Relaxed structures from a DFT study of Li on Zn's site in MgZnSe2 (P-4m2)

They can include metastable forms and reference structures, such as a clean host or a free molecule. Learned potentials proposed many of the starting structures, and made any amorphous part.

A periodic cell (LiMg12Se24Zn11, charge -1), relaxed in r2SCAN+rVV10:
48
Lattice="-4.0806 -8.1612 -5.8158 4.0806 -8.1612 5.8158 -8.1612 4.0806 5.8158" pbc="T T T"
Mg -4.108 -8.141 -5.789
Zn -2.041 -10.186 -2.852
Zn -6.102 -6.129 -2.95
Li -2.034 -6.126 -2.892
Se -2.061 -12.255 -1.517
Se -6.126 -8.151 -1.503
Se -2.049 -8.197 -1.486
Se -6.116 -4.101 -1.523
Se -2.037 -4.048 -1.501
Mg -0.029 -12.272 0.025
Mg -8.164 -8.157 0.019
Mg -4.06 -8.181 0.006
Mg -0.032 -8.186 -0.005
Mg -8.135 -4.06 0.024
Mg -4.051 -4.059 -0.012
Mg -0.031 -4.056 -0.004
Se -0.029 -14.287 1.507
Se 0.011 -10.212 1.534
Se -8.167 -6.122 1.538
Se -4.089 -6.114 1.519
Se 0 -6.119 1.507
Se -8.118 -2.04 1.506
Se -4.058 -2.034 1.541
Se 0.021 -2.036 1.543
Se -4.094 -10.212 1.554
Zn -6.124 -10.209 2.95
Zn -2.026 -10.216 2.916
Zn -6.124 -6.116 2.917
Zn -2.038 -6.114 2.888
Zn 2.028 -6.119 2.911
Zn -6.128 -2.034 2.876
Zn -2.019 -2.023 2.915
Zn 2.037 -10.216 2.954
Se -6.126 -12.254 4.328
Se -6.127 -8.154 4.317
Se -2.039 -8.152 4.281
Se 2.027 -8.149 4.291
Se -6.122 -4.073 4.303
Se -2.046 -4.078 4.299
Se -6.121 -0.006 4.314
Mg -4.065 -8.188 5.837
Mg -0.006 -8.163 5.822
Mg -4.089 -4.087 5.829
Mg -0.01 -4.086 5.835
Se -4.092 -6.123 7.348
Se -0.034 -6.128 7.353
Se -4.079 -2.044 7.356
Zn -2.06 -6.128 8.745

A periodic cell (LiMg12Se24Zn11, charge +1), relaxed in r2SCAN+rVV10:
48
Lattice="-4.0806 -8.1612 -5.8158 4.0806 -8.1612 5.8158 -8.1612 4.0806 5.8158" pbc="T T T"
Zn -1.996 -10.243 -2.814
Zn -6.636 -6.094 -2.532
Li -2.063 -6.12 -2.331
Se -1.976 -12.302 -1.473
Se -6.121 -8.17 -1.492
Se -6.149 -4.025 -1.452
Se -2.013 -8.322 -1.374
Se -2.019 -3.912 -1.366
Mg -12.1 -4.164 -0.063
Mg -8.325 -4.085 -0.099
Mg -4.06 -12.2 -0.04
Mg -4.051 -8.188 0.043
Mg -8.188 -8.136 0.035
Mg -4.055 -4.07 0.041
Mg -0.024 -8.213 0.114
Mg -0.027 -4.054 0.121
Se 0.857 -14.279 1.262
Se -8.968 -2.007 1.275
Se -4.098 -10.229 1.532
Se -8.212 -6.056 1.476
Se -4.03 -6.113 1.505
Se 0.04 -10.259 1.611
Se 0.021 -6.136 1.574
Se -4.087 -2.021 1.553
Se 0.061 -1.996 1.604
Zn -6.122 -6.057 2.739
Zn -6.174 -10.219 2.822
Zn -2.059 -10.185 2.87
Zn -2.021 -6.13 2.934
Zn -2.01 -2.047 2.884
Zn 2.075 -10.165 2.989
Zn -5.698 -2.027 3.314
Se -6.144 -12.329 4.082
Se -6.165 -8.099 4.063
Se -2.049 -8.189 4.315
Se 2.112 -8.117 4.344
Se -6.186 -4.126 4.296
Se -2.044 -4.072 4.29
Se -6.176 0.063 4.317
Mg -4.22 -8.126 5.638
Mg -8.027 -8.08 5.748
Mg 0.032 -8.198 5.775
Mg -4.097 -4.131 5.795
Se -4.152 -6.192 7.271
Se 0.003 -6.134 7.256
Se -4.128 -2.065 7.271
Zn -2.086 -6.19 8.545
Zn -6.093 -2.046 8.74

A periodic cell (LiMg12Se24Zn11, atomic moments summing to 0.7 μB), relaxed in r2SCAN+rVV10:
48
Lattice="-4.0806 -8.1612 -5.8158 4.0806 -8.1612 5.8158 -8.1612 4.0806 5.8158" pbc="T T T"
Zn -2.036 -10.191 -2.902
Zn -6.146 -6.129 -2.944
Li -2.042 -6.117 -2.903
Se -2.058 -12.255 -1.533
Se -6.134 -8.154 -1.514
Se -2.056 -8.235 -1.462
Se -6.133 -4.1 -1.532
Se -2.057 -4.008 -1.477
Mg -0.017 -12.286 -0.003
Mg -8.17 -8.152 0.01
Mg -4.092 -8.18 0.02
Mg -4.094 -4.067 0.005
Mg -8.152 -4.047 0.018
Mg -0.02 -4.048 -0.005
Se -0.049 -14.288 1.536
Se -4.101 -10.221 1.546
Se -0.006 -10.228 1.53
Se -8.16 -6.113 1.541
Se -4.093 -6.12 1.523
Se -0.012 -6.116 1.506
Se -8.128 -2.04 1.54
Se -4.061 -2.034 1.539
Se 0.006 -2.015 1.546
Zn -6.13 -10.207 2.939
Zn -2.048 -10.217 2.912
Zn 2.032 -10.207 2.908
Zn -6.12 -6.115 2.922
Zn -2.05 -6.119 2.894
Zn -6.12 -2.025 2.883
Zn -2.033 -2.03 2.92
Se -6.135 -12.242 4.323
Se -6.121 -8.158 4.312
Se -2.044 -8.159 4.272
Se 2.015 -8.145 4.275
Se -6.114 -4.071 4.299
Se -2.041 -4.083 4.288
Se -6.128 0.003 4.308
Mg -4.063 -8.195 5.829
Mg -0.021 -8.17 5.818
Mg 4.044 -8.128 5.817
Mg -8.165 -4.099 5.805
Mg -4.078 -4.08 5.816
Mg -0.012 -4.088 5.826
Se -4.094 -6.122 7.346
Se -0.047 -6.13 7.342
Se -4.08 -2.038 7.35
Zn -2.066 -6.117 8.746
Zn -6.138 -2.039 8.689

A periodic cell (LiMg24Se48Zn23, charge -1), relaxed in r2SCAN+rVV10:
96
Lattice="0 8.1612 11.6317 8.1612 -12.2419 0 8.1612 12.2419 0" pbc="T T T"
Mg 8.147 -8.188 0.016
Mg 4.08 -4.08 0.001
Mg 8.16 -4.084 0.004
Mg 12.245 -4.086 0.003
Mg 4.094 0.023 0.022
Mg 16.313 0.02 0.02
Mg 4.096 4.056 0.017
Mg 8.162 8.162 0.001
Se 8.134 -10.204 1.5
Se 8.164 -6.118 1.522
Se 4.076 -2.05 1.525
Se 8.161 -2.037 1.524
Se 12.248 -2.038 1.523
Se 4.12 2.04 1.502
Se 8.184 2.041 1.52
Se 12.231 2.04 1.519
Se 4.075 6.125 1.526
Se 8.161 6.113 1.519
Se 12.246 6.113 1.52
Se 8.169 10.191 1.526
Zn 6.131 -6.133 2.908
Zn 10.197 -6.131 2.945
Zn 6.11 -2.034 2.908
Zn 10.207 -2.03 2.903
Li 2.046 2.039 2.916
Zn 6.107 2.038 2.864
Zn 10.209 2.036 2.898
Zn 14.308 2.039 2.86
Zn 6.112 6.114 2.905
Zn 10.205 6.108 2.901
Zn 6.134 10.21 2.911
Zn 10.203 10.213 2.95
Se 6.123 -4.084 4.29
Se 10.202 -4.052 4.292
Se 6.126 0.002 4.29
Se 10.204 0.004 4.294
Se 14.281 0.005 4.29
Se 2.043 4.125 4.306
Se 6.126 4.075 4.286
Se 10.205 4.07 4.287
Se 14.284 4.072 4.287
Se 10.203 8.128 4.29
Se 6.12 8.16 4.291
Se 10.202 12.197 4.312
Mg 8.164 -4.081 5.819
Mg 4.056 -0.017 5.796
Mg 8.156 -0.005 5.815
Mg 12.25 -0.005 5.814
Mg 0.031 4.099 5.793
Mg 4.055 4.1 5.791
Mg 8.158 4.075 5.806
Mg 12.25 4.074 5.805
Mg 4.078 8.162 5.819
Mg 8.163 8.158 5.815
Mg 12.241 8.158 5.813
Mg 8.188 12.224 5.798
Se 8.165 -2.041 7.349
Se 4.082 2.044 7.319
Se 8.165 2.04 7.342
Se 12.243 2.04 7.34
Se 4.092 6.125 7.349
Se 8.167 6.113 7.339
Se 12.243 6.112 7.336
Se 4.08 10.201 7.35
Se 8.154 10.191 7.349
Se 12.255 10.191 7.347
Se 8.166 14.286 7.321
Se 8.159 -6.117 7.351
Zn 6.123 -2.047 8.733
Zn 10.204 -2.041 8.744
Zn 6.107 2.037 8.707
Zn 10.205 2.03 8.729
Zn 2.046 6.13 8.728
Zn 6.126 6.118 8.724
Zn 10.207 6.118 8.719
Zn 14.281 6.12 8.722
Zn 6.122 10.196 8.733
Zn 10.207 10.199 8.713
Zn 6.139 14.283 8.706
Zn 10.207 14.283 8.7
Se 6.119 0.007 10.093
Se 10.204 0.003 10.116
Se 2.042 4.075 10.101
Se 6.124 4.074 10.102
Se 10.203 4.081 10.105
Se 14.282 4.076 10.101
Se 6.126 8.149 10.105
Se 14.28 8.149 10.104
Se 2.043 8.157 10.118
Se 10.204 8.157 10.102
Se 10.204 12.243 10.095
Se 6.125 12.252 10.093
Mg 8.162 8.165 11.63
Mg 12.245 8.164 11.63
Mg 8.16 12.236 11.622
Mg 12.244 12.236 11.622

A periodic cell (LiMg24Se48Zn23, charge +1), relaxed in r2SCAN+rVV10:
96
Lattice="0 8.1612 11.6317 8.1612 -12.2419 0 8.1612 12.2419 0" pbc="T T T"
Se 0.84 2.055 1.259
Se 3.259 2.055 1.259
Se 8.188 -6.133 1.512
Se 12.232 -2.055 1.513
Se 4.055 -2.025 1.508
Se 8.179 -2.049 1.51
Se 8.169 2.059 1.476
Se 12.207 2.051 1.478
Se 4.053 6.104 1.505
Se 8.168 6.138 1.497
Se 12.22 6.136 1.494
Se 8.191 10.213 1.518
Zn 6.11 -6.078 2.824
Zn 6.123 -2.063 2.833
Zn 6.118 6.165 2.831
Zn 6.123 10.172 2.845
Zn 10.206 -6.095 2.948
Zn 10.207 -2.022 2.91
Zn 10.186 2.064 2.906
Zn 10.195 6.111 2.893
Zn 10.209 10.155 2.951
Zn 13.801 2.043 3.246
Zn 6.573 2.05 3.242
Li 2.04 2.033 3.462
Se 6.107 -4.075 4.247
Se 10.206 -4.037 4.288
Se 6.082 -0.028 4.277
Se 10.196 0.029 4.274
Se 6.082 4.128 4.268
Se 10.183 4.088 4.286
Se 14.296 4.128 4.264
Se 10.202 8.106 4.298
Se 6.133 8.162 4.259
Se 6.153 12.211 4.279
Se 2.037 4.231 4.416
Se 10.203 12.073 4.414
Mg 8.148 -4.096 5.774
Mg 8.152 -0.006 5.805
Mg 12.24 -0.007 5.806
Mg 8.135 4.152 5.812
Mg 12.237 4.156 5.803
Mg 4.093 8.144 5.788
Mg 8.159 8.167 5.81
Mg 12.246 8.175 5.805
Mg 8.159 16.32 5.848
Mg 4.058 -0.039 5.879
Mg 4.063 4.074 5.864
Mg 8.183 12.198 5.874
Se 8.097 -6.116 7.319
Se 8.132 -2.051 7.292
Se 8.112 2.076 7.266
Se 12.276 2.081 7.257
Se 4.137 6.124 7.329
Se 4.106 10.193 7.297
Se 4.09 2.022 7.363
Se 8.152 6.152 7.362
Se 12.247 6.156 7.357
Se 8.136 10.166 7.383
Se 12.27 10.168 7.386
Se 8.147 14.266 7.351
Zn 10.196 -2.044 8.616
Zn 10.196 2.142 8.563
Zn 2.033 6.039 8.588
Zn 6.145 -2.051 8.74
Zn 6.132 2.038 8.735
Zn 10.201 6.143 8.719
Zn 6.099 10.194 8.734
Zn 10.203 10.193 8.715
Zn 6.103 14.288 8.714
Zn 10.194 14.267 8.721
Zn 6.122 6.132 8.757
Zn 14.276 6.14 8.752
Se 10.198 0.084 9.866
Se 2.037 8.095 9.894
Se 6.165 -0.014 10.128
Se 2.031 4.077 10.07
Se 6.126 4.078 10.112
Se 10.2 4.087 10.064
Se 14.271 4.08 10.103
Se 10.2 8.168 10.118
Se 6.069 12.238 10.113
Se 10.193 12.23 10.101
Se 6.075 8.179 10.152
Se 14.325 8.184 10.159
Mg 8.297 0.082 11.513
Mg 0.138 8.093 11.537
Mg 3.942 8.096 11.527
Mg 3.943 12.321 11.503
Mg 4.064 4.101 11.603
Mg 8.177 4.068 11.615
Mg 12.224 4.066 11.611
Mg 8.147 8.133 11.616
Mg 12.25 8.128 11.617
Mg 8.134 12.288 11.59
Mg 12.251 12.281 11.593
Mg 8.163 16.345 11.607

A periodic cell (LiMg12Se24Zn11, charge +1), relaxed in r2SCAN+rVV10 with forces of up to 0.16 eV/Å left:
48
Lattice="-4.0806 -8.1612 -5.8158 4.0806 -8.1612 5.8158 -8.1612 4.0806 5.8158" pbc="T T T"
Zn -6.207 -6.017 -2.997
Li -2.523 -5.697 -2.887
Se -6.075 -8.127 -1.659
Se -2.043 -12.075 -1.65
Se -6.163 -4.025 -1.522
Se -2.106 -3.829 -1.443
Mg -4.035 -12.229 -0.075
Mg -0.073 -12.161 -0.065
Mg -8.186 -4.195 -0.011
Mg -4.123 -3.987 0.01
Mg -0.055 -3.981 -0.016
Mg -4.426 -8.125 0.201
Se -0.212 -14.19 1.364
Se -0.065 -10.106 1.441
Se -7.983 -6.29 1.378
Se -4.073 -10.221 1.5
Se -3.996 -6.066 1.507
Se 0.002 -6.062 1.456
Se 0.028 -1.937 1.482
Se -4.133 -1.998 1.576
Se -8.324 -2.509 2.01
Zn -10.055 -6.101 2.63
Zn -6.118 -10.291 2.893
Zn -2.04 -10.175 2.887
Zn 1.902 -10.065 2.926
Zn -6.04 -6.191 2.883
Zn -1.962 -6.13 2.91
Zn -2.007 -2.062 2.851
Zn -6.052 -2.179 3.074
Se -9.647 -3.805 3.625
Se 1.953 -8.012 4.24
Se -6.156 -12.279 4.318
Se -6.161 -8.235 4.262
Se -2.053 -8.17 4.315
Se -2.005 -4.077 4.258
Se -6.16 -0.057 4.296
Se -5.944 -4.237 4.364
Mg -4.143 -7.957 5.692
Mg -8.046 -3.996 5.735
Mg -4.042 -0.145 5.672
Mg 3.982 -8.083 5.756
Mg -0.009 -8.126 5.853
Mg -3.939 -4.165 5.904
Se -0.105 -6.063 7.321
Se -4.058 -2.074 7.321
Se -4.142 -6.184 7.436
Zn -6.125 -1.923 8.663
Zn -2.071 -6.164 8.757

A periodic cell (LiMg12Se24Zn11, charge +1), relaxed in HSE06 with forces of up to 0.14 eV/Å left:
48
Lattice="-4.0806 -8.1612 -5.8158 4.0806 -8.1612 5.8158 -8.1612 4.0806 5.8158" pbc="T T T"
Zn -1.997 -10.232 -2.809
Zn -6.614 -6.093 -2.541
Li -2.052 -6.117 -2.325
Se -1.97 -12.3 -1.469
Se -6.123 -8.172 -1.492
Se -2.013 -8.301 -1.379
Se -6.157 -4.021 -1.448
Se -2.022 -3.929 -1.367
Mg -12.096 -4.162 -0.064
Mg -8.332 -4.088 -0.097
Mg -4.056 -12.207 -0.039
Mg -4.052 -8.183 0.041
Mg -8.184 -8.138 0.043
Mg -4.061 -4.069 0.04
Mg -0.019 -8.205 0.107
Mg -0.024 -4.055 0.115
Se 0.864 -14.278 1.275
Se -8.997 -2.007 1.271
Se -4.097 -10.229 1.526
Se -8.21 -6.056 1.477
Se -4.032 -6.111 1.505
Se 0.038 -10.256 1.6
Se 0.02 -6.133 1.571
Se -4.099 -2.018 1.551
Se 0.06 -1.995 1.597
Zn -6.121 -6.05 2.744
Zn -6.175 -10.219 2.817
Zn -2.058 -10.186 2.868
Zn -2.021 -6.134 2.936
Zn -2.011 -2.049 2.883
Zn 2.069 -10.178 2.991
Zn -5.712 -2.03 3.303
Se -6.143 -12.334 4.075
Se -6.163 -8.096 4.057
Se -2.054 -8.194 4.323
Se -6.175 -4.122 4.302
Se -2.042 -4.073 4.292
Se -6.165 0.057 4.32
Se 2.114 -8.123 4.35
Mg -4.225 -8.12 5.639
Mg -8.021 -8.081 5.747
Mg 0.03 -8.193 5.777
Mg -4.09 -4.134 5.799
Se -4.153 -6.191 7.271
Se 0.012 -6.134 7.266
Se -4.132 -2.068 7.269
Zn -2.09 -6.199 8.546
Zn -6.097 -2.049 8.744

A periodic cell (LiMg12Se24Zn11, net moment 1 μB), relaxed in HSE06 with forces of up to 0.10 eV/Å left:
48
Lattice="-4.0806 -8.1612 -5.8158 4.0806 -8.1612 5.8158 -8.1612 4.0806 5.8158" pbc="T T T"
Zn -6.145 -6.129 -2.937
Se -2.056 -12.248 -1.524
Se -6.135 -8.155 -1.512
Se -2.054 -8.231 -1.456
Se -6.137 -4.099 -1.527
Se -2.057 -4.017 -1.469
Mg -0.023 -16.287 0
Mg -0.002 -12.287 -0.003
Mg -8.169 -8.152 0.008
Mg -4.107 -8.173 0.024
Mg -4.107 -4.069 0.01
Mg -0.004 -4.054 -0.004
Mg -8.155 -4.043 0.021
Se -0.041 -14.288 1.543
Se -4.1 -10.218 1.539
Se -0.016 -10.228 1.524
Se -8.155 -6.113 1.532
Se -4.091 -6.119 1.522
Se -0.013 -6.114 1.509
Se -8.139 -2.039 1.539
Se -4.067 -2.033 1.533
Se -0.003 -2.013 1.538
Zn -6.13 -10.207 2.937
Zn -2.055 -10.217 2.92
Zn -10.196 -6.108 2.893
Zn -6.12 -6.118 2.924
Zn -2.053 -6.121 2.902
Li -10.202 -2.034 2.897
Zn -6.129 -2.028 2.883
Zn -2.042 -2.031 2.924
Se -6.13 -12.241 4.32
Se -6.116 -8.161 4.31
Se -2.047 -8.161 4.279
Se 2.016 -8.154 4.283
Se -6.108 -4.073 4.299
Se -2.042 -4.082 4.291
Se -6.122 0.001 4.308
Mg -4.066 -8.196 5.834
Mg -0.028 -8.167 5.822
Mg -8.146 -4.09 5.809
Mg -4.076 -4.081 5.817
Mg -0.021 -4.089 5.83
Se -4.09 -6.122 7.339
Se -0.044 -6.129 7.34
Se -4.079 -2.038 7.343
Zn -6.128 -6.134 8.708
Zn -2.065 -6.119 8.747
Zn -6.133 -2.04 8.687

A periodic cell (LiMg12Se24Zn11, charge -1), relaxed in HSE06:
48
Lattice="-4.0806 -8.1612 -5.8158 4.0806 -8.1612 5.8158 -8.1612 4.0806 5.8158" pbc="T T T"
Mg -4.107 -8.14 -5.791
Zn -2.042 -10.186 -2.85
Zn -6.103 -6.13 -2.948
Li -2.035 -6.127 -2.89
Se -2.06 -12.256 -1.512
Se -6.125 -8.152 -1.498
Se -2.048 -8.198 -1.481
Se -6.115 -4.101 -1.518
Se -2.037 -4.049 -1.496
Mg -0.029 -12.271 0.023
Mg -8.163 -8.157 0.018
Mg -4.06 -8.181 0.005
Mg -0.031 -8.185 -0.006
Mg -8.135 -4.059 0.023
Mg -4.05 -4.058 -0.013
Mg -0.03 -4.055 -0.005
Se -0.03 -14.287 1.501
Se -4.095 -10.211 1.549
Se 0.01 -10.211 1.529
Se -8.168 -6.121 1.533
Se -4.09 -6.113 1.514
Se 0 -6.118 1.501
Se -8.119 -2.039 1.501
Se -4.059 -2.033 1.535
Se 0.02 -2.035 1.538
Zn -2.026 -10.217 2.918
Zn -6.125 -6.117 2.919
Zn -2.039 -6.115 2.89
Zn 2.027 -6.12 2.913
Zn -6.128 -2.034 2.877
Zn -2.019 -2.024 2.917
Zn -6.124 -10.21 2.952
Zn 2.036 -10.217 2.956
Se -6.125 -12.254 4.333
Se -6.127 -8.155 4.323
Se -2.039 -8.153 4.286
Se 2.028 -8.149 4.295
Se -6.121 -4.073 4.308
Se -2.045 -4.079 4.304
Se -6.121 -0.007 4.319
Mg -4.064 -8.187 5.836
Mg -0.006 -8.162 5.821
Mg -4.088 -4.086 5.828
Mg -0.009 -4.086 5.834
Se -4.093 -6.122 7.343
Se -0.034 -6.127 7.348
Se -4.08 -2.043 7.35
Zn -2.061 -6.128 8.747

A periodic cell (LiMg12Se24Zn11, net moment 1 μB), relaxed in HSE06:
48
Lattice="-4.0806 -8.1612 -5.8158 4.0806 -8.1612 5.8158 -8.1612 4.0806 5.8158" pbc="T T T"
Zn -2.018 -10.206 -2.864
Zn -6.227 -6.13 -2.803
Se -2.04 -12.277 -1.499
Se -6.133 -8.175 -1.477
Se -2.087 -8.204 -1.512
Se -6.108 -4.077 -1.501
Se -2.071 -4.043 -1.524
Mg -4.081 -12.227 0.019
Mg -4.067 -8.169 0.03
Mg -0.048 -8.165 -0.02
Mg -8.131 -4.071 0.04
Mg -4.052 -4.063 0.017
Mg -0.051 -4.074 -0.01
Se -0.283 -14.288 1.37
Se 0.013 -10.183 1.539
Se -8.154 -6.13 1.54
Se -4.071 -6.112 1.528
Se 0.005 -6.121 1.509
Se -8.132 -2.031 1.485
Se -4.068 -2.034 1.549
Se -4.086 -10.208 1.551
Se 0.02 -2.064 1.558
Zn -6.124 -10.207 2.934
Zn -2.034 -10.202 2.915
Zn 2.053 -10.205 2.936
Zn -6.105 -6.107 2.914
Zn -2.025 -6.111 2.901
Zn -6.141 -2.037 2.886
Zn -2.031 -2.037 2.921
Li -9.99 -2.046 3.053
Se -6.091 -12.251 4.316
Se -6.084 -8.157 4.304
Se -2.011 -8.15 4.286
Se 2.044 -8.142 4.305
Se -6.136 -4.071 4.303
Se -2.033 -4.079 4.308
Se -6.141 -0.005 4.311
Mg -4.034 -8.168 5.829
Mg 0.009 -8.182 5.826
Mg -8.127 -8.072 5.781
Mg -4.088 -4.076 5.813
Mg -4.107 -0.006 5.843
Mg -8.141 3.98 5.787
Se -4.079 -6.111 7.338
Se -0.021 -6.126 7.338
Se -4.072 -2.049 7.351
Zn -2.066 -6.134 8.749
Zn -6.122 -2.046 8.708

A periodic cell (LiMg12Se24Zn11, charge +1), relaxed in DD-RSH-CAM with forces of up to 0.24 eV/Å left:
48
Lattice="-4.0806 -8.1612 -5.8158 4.0806 -8.1612 5.8158 -8.1612 4.0806 5.8158" pbc="T T T"
Zn -1.995 -10.229 -2.809
Zn -6.597 -6.09 -2.547
Li -2.053 -6.117 -2.323
Se -1.967 -12.299 -1.45
Se -6.125 -8.175 -1.477
Se -2.013 -8.291 -1.37
Se -6.16 -4.015 -1.427
Se -2.022 -3.939 -1.359
Mg -12.091 -4.161 -0.061
Mg -8.335 -4.083 -0.094
Mg -4.057 -12.208 -0.038
Mg -4.052 -8.182 0.038
Mg -8.184 -8.138 0.046
Mg -4.061 -4.069 0.037
Mg -0.019 -8.203 0.104
Mg -0.023 -4.056 0.111
Se 0.874 -14.278 1.27
Se -9.009 -2.005 1.265
Se -4.098 -10.228 1.511
Se -8.21 -6.055 1.46
Se -4.032 -6.111 1.489
Se -4.108 -2.019 1.537
Se 0.039 -10.254 1.584
Se 0.019 -6.133 1.556
Se 0.063 -1.997 1.581
Zn -6.121 -6.046 2.743
Zn -6.176 -10.22 2.817
Zn -2.057 -10.187 2.869
Zn -2.022 -6.136 2.938
Zn -2.012 -2.049 2.879
Zn 2.069 -10.181 2.991
Zn -5.732 -2.03 3.294
Se -6.141 -12.339 4.084
Se -6.163 -8.093 4.067
Se -2.057 -8.197 4.341
Se -6.174 -4.125 4.32
Se -2.042 -4.072 4.305
Se -6.162 0.061 4.337
Se 2.117 -8.124 4.37
Mg -4.228 -8.121 5.64
Mg 0.03 -8.193 5.779
Mg -8.016 -8.082 5.75
Mg -4.09 -4.138 5.799
Se -4.155 -6.192 7.256
Se 0.022 -6.133 7.253
Se -4.133 -2.071 7.253
Zn -2.089 -6.204 8.541
Zn -6.098 -2.049 8.746

A periodic cell (LiMg12Se24Zn11, net moment 1 μB), relaxed in DD-RSH-CAM with forces of up to 0.17 eV/Å left:
48
Lattice="-4.0806 -8.1612 -5.8158 4.0806 -8.1612 5.8158 -8.1612 4.0806 5.8158" pbc="T T T"
Zn -6.142 -6.128 -2.934
Se -2.055 -12.239 -1.505
Se -6.137 -8.155 -1.497
Se -6.139 -4.098 -1.51
Se -2.057 -4.029 -1.453
Se -2.054 -8.224 -1.438
Mg -0.018 -16.285 0.001
Mg -8.168 -8.153 0.009
Mg -4.117 -8.168 0.028
Mg -4.114 -4.072 0.013
Mg -8.157 -4.042 0.023
Se -0.031 -14.289 1.535
Se -4.098 -10.216 1.521
Se -0.022 -10.227 1.503
Se -8.152 -6.112 1.513
Se -4.09 -6.117 1.51
Se -0.015 -6.113 1.497
Se -8.149 -2.04 1.529
Se -4.069 -2.034 1.517
Se -0.009 -2.013 1.516
Zn -6.13 -10.207 2.935
Zn -2.057 -10.217 2.923
Zn -10.196 -6.106 2.88
Zn -6.12 -6.119 2.925
Zn -2.053 -6.121 2.905
Li -10.201 -2.034 2.89
Zn -6.133 -2.028 2.883
Zn -2.045 -2.031 2.924
Se -6.129 -12.24 4.333
Se -6.115 -8.162 4.323
Se -2.049 -8.161 4.296
Se 2.017 -8.16 4.3
Se -6.106 -4.073 4.311
Se -2.043 -4.082 4.307
Se -6.12 0.001 4.321
Mg -8.158 -8.209 5.816
Mg -4.069 -8.198 5.836
Mg -0.029 -8.166 5.822
Mg -8.136 -4.084 5.813
Mg -4.077 -4.081 5.818
Mg -0.023 -4.091 5.831
Mg -8.158 0.022 5.814
Se -4.087 -6.123 7.32
Se -0.041 -6.129 7.327
Se -4.079 -2.038 7.327
Zn -6.128 -6.137 8.698
Zn -2.064 -6.118 8.747
Zn -6.132 -2.039 8.689

A periodic cell (LiMg12Se24Zn11, charge -1), relaxed in DD-RSH-CAM:
48
Lattice="-4.0806 -8.1612 -5.8158 4.0806 -8.1612 5.8158 -8.1612 4.0806 5.8158" pbc="T T T"
Mg -4.101 -8.135 -5.784
Zn -2.041 -10.172 -2.854
Zn -6.098 -6.128 -2.941
Li -2.036 -6.125 -2.893
Se -2.05 -12.25 -1.503
Se -6.121 -8.157 -1.489
Se -2.045 -8.176 -1.48
Se -6.121 -4.097 -1.505
Se -2.04 -4.069 -1.49
Mg -0.018 -12.275 0.031
Mg -4.084 -12.247 0.016
Mg -8.161 -8.155 0.014
Mg -4.054 -8.173 0
Mg -0.03 -8.179 -0.01
Mg -8.144 -4.057 0.03
Mg -4.053 -4.065 -0.015
Mg -0.033 -4.061 -0.008
Se -0.016 -14.286 1.508
Se -4.096 -10.209 1.532
Se 0.006 -10.208 1.515
Se -8.165 -6.122 1.524
Se -4.088 -6.116 1.505
Se 0 -6.12 1.493
Se -8.139 -2.041 1.503
Se -4.064 -2.034 1.523
Se 0.016 -2.036 1.521
Zn -6.127 -10.208 2.948
Zn -2.031 -10.216 2.916
Zn -6.122 -6.117 2.92
Zn -2.039 -6.116 2.892
Zn 2.026 -6.122 2.914
Zn -6.14 -2.037 2.879
Zn -2.021 -2.027 2.915
Zn 2.033 -10.233 2.952
Se -6.127 -12.251 4.34
Se -6.126 -8.156 4.33
Se -2.043 -8.153 4.3
Se 2.033 -8.157 4.307
Se -6.121 -4.073 4.32
Se -2.042 -4.08 4.316
Se -6.122 -0.008 4.328
Mg -4.071 -8.19 5.842
Mg -0.005 -8.162 5.82
Mg -4.086 -4.084 5.825
Se -4.091 -6.12 7.329
Se -0.029 -6.126 7.337
Se -4.08 -2.041 7.336
Zn -2.062 -6.127 8.747

A periodic cell (LiMg12Se24Zn11, net moment 1 μB), relaxed in DD-RSH-CAM:
48
Lattice="-4.0806 -8.1612 -5.8158 4.0806 -8.1612 5.8158 -8.1612 4.0806 5.8158" pbc="T T T"
Zn -2.017 -10.205 -2.862
Zn -6.238 -6.13 -2.786
Se -2.038 -12.28 -1.478
Se -6.13 -8.181 -1.458
Se -2.085 -8.194 -1.502
Se -6.107 -4.072 -1.482
Se -2.071 -4.052 -1.513
Mg -4.084 -12.227 0.018
Mg -4.064 -8.167 0.029
Mg -0.047 -8.162 -0.023
Mg -8.132 -4.07 0.043
Mg -4.05 -4.065 0.017
Mg -0.051 -4.079 -0.014
Se -0.296 -14.287 1.342
Se -4.086 -10.207 1.535
Se 0.013 -10.177 1.528
Se -8.154 -6.131 1.526
Se -4.072 -6.112 1.514
Se 0.003 -6.121 1.493
Se 0.02 -2.07 1.545
Se -8.145 -2.031 1.475
Se -4.071 -2.034 1.534
Zn -6.123 -10.207 2.931
Zn -2.036 -10.2 2.916
Zn 2.055 -10.207 2.937
Zn -6.106 -6.106 2.915
Zn -2.026 -6.111 2.902
Zn -6.146 -2.037 2.886
Zn -2.034 -2.039 2.921
Li -9.982 -2.046 3.06
Se -6.086 -12.252 4.328
Se -6.08 -8.158 4.316
Se -2.014 -8.149 4.3
Se 2.047 -8.139 4.326
Se -6.136 -4.071 4.318
Se -2.034 -4.08 4.322
Se -6.14 -0.005 4.326
Mg -4.035 -8.168 5.831
Mg 0.005 -8.183 5.826
Mg -8.121 -8.053 5.773
Mg -4.088 -4.077 5.813
Mg -4.107 -0.007 5.842
Mg -8.133 3.961 5.779
Se -4.079 -6.111 7.324
Se -0.013 -6.126 7.32
Se -4.072 -2.05 7.335
Zn -2.062 -6.136 8.745
Zn -6.123 -2.046 8.706
